We ran DFT-r2SCAN on LaTi2Si2C in P4/mmm and found that its formation energy per atom is -0.86 eV per atom.